CoNiPt2 (space group Pmm2) was studied in BEEF-vdW (remark: doubtful: it includes the strain energy of another functional's geometry), where its ΔH$_{f}$ equals -0.1 eV atom⁻¹.